With r²SCAN, we obtain for GaMnIr2 (P4/mmm, no. 123) an absolute local spin moment on Mn including SOC of 3.73 Bohr magnetons.